When Ge_N (site 6 of 8) in zinc nitride (ZnN6) (C2) (substituted fraction x = 1/48) is calculated with N12, the cell spin magnetic moment is 1.001 μB and the largest on-site spin moment is 0.332 μB.